Formula; Symmetry; Theory; Remark; Mixing enthalpy with respect to I-4m2 CaRhFeP2 and I-4m2 CaRhFeAs2 [meV/atom]
CaRhFeAsP; C2; LDA; doubtful: it includes the strain energy of another functional's geometry; -3.917